Mg11Mo12O48 (space group No. 12) by r²SCAN+U → magnetic moment per atom 0.00 μ_B/atom
CsGe6Nb24Te24 (space group No. 10) by r²SCAN+rVV10 → magnetic moment per atom 0.00 μ_B/atom
BiGaO4 (space group No. 65) by HSE06 → magnetic moment per atom 0.00 μ_B/atom
Al2TiO5 (dialuminium titanium pentaoxide) (space group No. 38) by r²SCAN → magnetic moment per atom 0.00 μ_B/atom
O3Sr2Zn (space group No. 15) by HSE06 → magnetic moment per atom 0.00 μ_B/atom
Al9Ir2 (space group No. 14) by r²SCAN → magnetic moment per atom 0.00 μ_B/atom
Ba3O12Ta4 (space group No. 229) by r²SCAN → magnetic moment per atom 0.00 μ_B/atom
HgZnGa3As3Se2 (space group P1) by r²SCAN+rVV10 → magnetic moment per atom 0.00 μ_B/atom
MgNi2O4 (space group No. 51) by r²SCAN+U → magnetic moment per atom 0.00 μ_B/atom
Zr3WRe5 (space group R-3m) by r²SCAN → magnetic moment per atom 0.00 μ_B/atom
GaGePt (space group No. 156) by r²SCAN → magnetic moment per atom 0.00 μ_B/atom
Ba16CsO16 (space group No. 65) by GGA-PBEsol → magnetic moment per atom 0.00 μ_B/atom